First-principles data

Within DFT-r2SCAN, hafnium-site tantalum in ferroelectric orthorhombic hafnia (net spin 1 μB at charge -2 and 0 μB at charge -3, in a metastable form at charge -3) (remark: one charge is never the lowest (negative U); this method missed its lab check) is found to have a (2-/3-) thermodynamic transition level above the valence band edge of 4.49 eV and a (2-/3-) thermodynamic transition level below the conduction band edge of 0.45 eV.
Within scalar-relativistic r²SCAN, a neutral Si atom interacting with a neutral Ge atom in vacuum (lowest electronic state found, spin-unrestricted) is found to have a spin-squared expectation value ⟨S²⟩ at 1.1 Å of 0.00, a spin-squared expectation value ⟨S²⟩ at 1.2 Å of 0.00, a spin-squared expectation value ⟨S²⟩ at 1.3 Å of 0.00, a spin-squared expectation value ⟨S²⟩ at 1.4 Å of 0.00, a spin-squared expectation value ⟨S²⟩ at 1.5 Å of 0.00 and a spin-squared expectation value ⟨S²⟩ at 1.6 Å of 0.00.
The reaction [C4H9S]* + HfCl4 → Cl* + [C4H9S]HfCl3 at a full inhibitor layer of butanethiol (bound by BuSH → C4H9S* + ½ H2; 5.4 per nm²) on bare Pt(111) surface (1.67 nm² cell, gas at 10 Pa) was studied in transition-state theory on optB88-vdW//r²SCAN+rVV10 (remark: not checked against measurements; from a constrained structure, not a true saddle; the products lie above the transition state; the separated products may be too high; with estimated vibrations), where its log10 of the net rate per site in s⁻¹ at 150 °C, ignoring competing reactions equals -20.3, its log10 of the net rate per site in s⁻¹ at 250 °C, ignoring competing reactions equals -16.4 and its log10 of the net rate per site in s⁻¹ at 350 °C, ignoring competing reactions equals -13.8.
the aqueous reaction H2O2 + GeF2(GeH3)2 → H2O + GeF2(GeH3)(OGeH3) (undissociated molecules at 1 mol/L in pure water, no explicit solvent) was studied in ωB97M-V/SMD//B3LYP-D4 (remark: checked against only a few measurements), where its reaction free energy at 25 °C equals -375.6 kJ/mol and its ΔE_rxn (electronic) equals -391.1 kJ/mol.
gaseous SiMe2(NHSiMe3) (name: dimethyl(trimethylsilylamido)silicon) was studied in ωB97M-V//ωB97X-D3(BJ), where its silicon 3p content of the orbital containing the added electron in the relaxed negative ion equals 58 %, its silicon 3s content of the orbital containing the added electron in the relaxed negative ion equals 20 %, its hydrogen 1s content of the orbital containing the added electron in the relaxed negative ion equals 9 %, its carbon 2p content of the orbital containing the added electron in the relaxed negative ion equals 6 % and its root-mean-square radius of the excess electron's orbital at the optimized anion geometry equals 1.9 Å.
Within DFT-HSE06, a platinum interstitial defect in 4H-silicon carbide (net spin 0 μB at charge 0 and 1 μB at charge -1) is found to have an offset ΔQ of the potential energy curve minima for charge states 0 and -1 of 2.83 amu^½ Å and a largest single-atom relaxation between charge states 0 and -1 of 0.31 Å.
A defect pair of a fluorine interstitial defect and a hydrogen interstitial defect in GaN (gallium nitride) (charge +1, spin 1/2, about C1 symmetry, nucleus: N with 1 H at 1.02 Å and 2 Ga at 1.89 to 1.90 Å, with the most spin) was studied in DFT-HSE06 (remark: a lower, rearranged state exists), where its isotropic hyperfine parameter A_iso of ¹⁴N equals 36.3 MHz, its ¹⁴N anisotropic hyperfine constant b (A∥ = a + 2b) equals 41.0 MHz, its CQ(¹⁴N) equals 2.95 MHz, its quadrupolar asymmetry parameter ηQ equals 0.78, its net unpaired spin inside the atomic Voronoi polyhedron equals 0.732 electrons and its s-orbital spin population in the atom's PAW sphere equals 0.023 electrons.
Interstitial H (charge +1; 2.2 Å into the amorphous SiO2 from the interface; nearest its centre are H at 0.0 Å, O at 1.0 Å and O at 2.1 Å) in a stack of (001)-oriented monoclinic HfO2 on amorphous SiO2 was studied in PBEsol on HSE06 geometries (remark: atoms' shifts narrowly missed their lab check; one small model of the interface; includes a wider rearrangement of the stack), where its defect-induced initial-state O 1s core-level shift for one atom 1.0 Å from the defect center equals 0.26 eV, its defect-induced initial-state O 1s core-level shift for one atom 2.1 Å from the defect center equals 0.48 eV, its defect-induced initial-state Si 2p core-level shift for one atom 2.2 Å from the defect center equals 0.20 eV, its defect-induced initial-state O 1s core-level shift for one atom 2.7 Å from the defect center equals 0.29 eV, its defect-induced initial-state Si 2p core-level shift for one atom 2.9 Å from the defect center equals 0.68 eV and its defect-induced initial-state O 1s core-level shift for one atom 2.9 Å from the defect center equals -0.03 eV.
gaseous RuMe⁺ (quintet, cation of: methylruthenium) was studied in B2GP-PLYP-D3(BJ)//ωB97X-D3(BJ) (remark: the singlet is spin-contaminated, so the true gap may differ much; a ground state's spin is unsure), where its electronic energy difference (singlet minus quintet) equals 0.77 eV.
Within r²SCAN ΔSCF on r²SCAN+rVV10 geometries, a C atom (bonded to 3 H and Al; C-Al 1.95 Å) of intact adsorbed AlMe2Cl on a-InGaZnO4 functionalized with OH at 6.9 groups/nm² (coverage 0.86 per nm²) (remark: its lab check passed, but had no case like this; one small patch, and a learned potential made the glass; the surface is metastable, as it has a lower form; a bond of the surface opens) is found to have a C 1s binding energy (referenced to the vacuum level of the adsorbate-free surface, calibrated to one measured line) of 288.16 eV.
Within optB88-vdW//rev-vdW-DF2, the reaction Hf(N(CH3)2)2(NH3)* → Hf(N(CH3)2)(NH3)* + N(CH3)2* on Hf/N-terminated HfN(100) (remark: this method puts whole depositions too far uphill; the program warned about an electronic state) is found to have a reaction energy for separately adsorbed reactants and products of 1.13 eV.
the gas-phase dissociative ionization e⁻ + HfCp(NMe2) → Hf(NMe2)⁺ + Cp + 2 e⁻ was studied in ωB97M-V//ωB97X-D3(BJ) (remark: not checked against measurements; spin-contaminated), where its 0 K thermochemical threshold energy equals 10.08 eV.
the reaction Cu(P(CH3)3)(acac)(g) + 3 Al(CH3)3(g) → CuAl2(s) + Al(acac)(CH3)2(g) + P(CH3)3(g) + 7/16 CH2CCHCCH(g) + 77/16 CH4(g) (acac: acetylacetonate) was studied in ωB97M-V with measured sublimation enthalpies and rev-vdW-DF2's formation energy of the solid (remark: this method missed its lab check), where its ΔH_298K for the reaction equals -2.95 eV.
dissociative ionization of gas-phase SnF2(OH)2 by electron impact to give SnF(OH)2⁺ + F + 2e⁻ was studied in PBE0-D3(BJ)//ωB97X-D3(BJ) (remark: not checked against measurements), where its 0 K thermochemical threshold energy equals 13.25 eV.
A Zn atom (bonded to 4 O; 3.90 Å from the defect) at an O vacancy (charge +2; the missing O was bonded to 3 In; nearest metals In at 1.9 Å, In at 2.1 Å, In at 2.6 Å, Zn at 2.9 Å and Zn at 3.3 Å) in amorphous In-Zn-O with In:Zn = 1:1 was studied in LAK on r²SCAN geometries (remark: such values missed their lab check; a learned potential made the glass), where its zinc-67 quadrupolar coupling C_Q equals 10.1 MHz.
Within CCSD(T)//ωB97X-D3(BJ), the gas-phase dissociation Si(nPr)F2 → SiF2 + nPr (remark: not checked against measurements) is found to have a bond dissociation energy at 0 K of 1.61 eV.
Within PBEsol ΔSCF on r²SCAN+rVV10 geometries, a C atom (in C5H9O2; bonded to 2 C and O) of reacted acetylacetone (enol) (turned into C5H9O2 (with H from the slab, on Si)) on H/Si(110) (1 ML, one H on each top Si) (coverage 0.80 per nm²) (remark: other products may be lower) is found to have a C 1s binding energy (referenced to the vacuum level of the adsorbate-free surface, calibrated to one measured line) of 290.98 eV.
gaseous Si5H12 (name: neopentasilane) was studied in CCSD(T)//ωB97X-D3(BJ), where its vertical ionization energy equals 9.85 eV and its first adiabatic ionization energy equals 8.91 eV.
Within r²SCAN on r²SCAN+rVV10 geometries, the reaction Si-CH3 + H2O → Si-OH + CH4 of one molecule with one Si-CH3 bond in carbon-doped oxide (SiCOH) with one CH3 per Si (amorphous Si22C22O33H66 model) (at one 1.84 Å bond picked for a low transition state, with the attacked Si bonded to 3 O and 1 C, and the leaving C to 3 H and 1 Si at angles of 111°, 111° and 112° to the bond) (remark: barely checked against measurements; the glass is a bond-switching model; probably about 0.2 eV too low, to judge by coupled cluster on molecules) is found to have a transition-state energy relative to the gas-phase molecule and pristine glass of 1.64 eV and an activation barrier ΔE‡ referenced to the molecule's most stable precursor state at the bond of 1.92 eV.
Within transition-state theory on r²SCAN+rVV10, bis(ethylcyclopentadienyl)ruthenium adsorbed on a full inhibitor layer of acetic acid (bound by AcOH + OH* → C2H3O2* + H2O; 3.4 per nm²) on amorphous SiO2 with 4.1 OH per 100 Å² of surface (1.45 nm² cell) (remark: not checked against measurements; one patch of a glass that a learned potential made; the slab has a lower form; with estimated vibrations) is found to have an Arrhenius parameter Ea of molecular desorption at 250 °C of 0.70 eV, a log10 A (s⁻¹), molecular desorption, 250 °C of 18.2, a log10 of the rate coefficient for molecular desorption in s⁻¹ at 150 °C of 9.9, a log10 of the rate coefficient for molecular desorption in s⁻¹ at 250 °C of 11.5 and a log10 of the rate coefficient for molecular desorption in s⁻¹ at 350 °C of 12.6.
Within DFT-r2SCAN, tetragonal P42/nmc Hf0.5Zr0.5O2 with Sr substituting 6.25% of the cation sites and charge-compensating vacancies on 3.12% of the O sites (clamped to the polar phase's (001) plane at 0% biaxial strain, in its own lowest orientation, one quasi-random Hf15Zr15Sr2O62 cell) (remark: not checked against measurements; the tetragonal cell is distorted, and is tetragonal only on average) is found to have a calculated band-gap energy (counting any defect levels) of 4.45 eV.
Within HSE06-D3//r²SCAN+rVV10, N2H4 on the wurtzite ZnO(10-10) facet, hydroxylated with 3.0 terminal and 3.0 bridging OH per nm² and carrying 3.0 H2O per nm² (coverage 0.75 per nm², intact) (remark: not checked against measurements) is found to have an adsorption energy (negative if bound) of -0.72 eV.
Within rev-vdW-DF2, atomic Cl adsorbed on Ni(111) (remark: this method missed its lab check) is found to have an adsorption energy E_ads (negative = bound) of -3.66 eV and a formation energy with HCl(g) and H2(g) as reference states of -1.38 eV.
Within DFT-r2SCAN, a substitutional nitrogen dopant in C (carbon) (space group Fd-3m) (charge +1) is found to have a N–C distance to the 4 nearest C neighbors of 1.56 Å and a N–C stretching force constant for the 4 nearest C neighbors of 5.5 eV/Å².